DFT results

crystal  system  theory  remark  adsorption energy (negative if bound) [eV]
PCl3 adsorbed on fluorinated α-Al2O3(0001), with 15.3 bridging F per nm²  coverage 0.73 per nm², intact  HSE06-D3//r2SCAN+rVV10  not checked against measurements  -0.42
TaF5 on the fully Si–H terminated Si(111) surface  intact molecule, surface coverage 0.87 nm^-2  rev-vdW-DF2//r2SCAN+rVV10  not checked against measurements; counts from the monomer, though the vapour can be largely dimers  -0.40